First-principles data

Calculations on an ultrathin sheet of SnHfSe2S2 with RPBE (remark: doubtful) yield a workfunction of 6.05 eV.